DFT results

Crystal	Symmetry	System	Theory	Result
BaNiSi	P21/c	(100) surface, slab: large	BEEF-vdW, on RPBE's structures	energy of adsorption E_ad of oxygen at the BEEF-vdW level -1.75 eV
Ga7Ta8TcF48	P1, triclinic	-	r²SCAN	formation energy per atom -3.01 eV/atom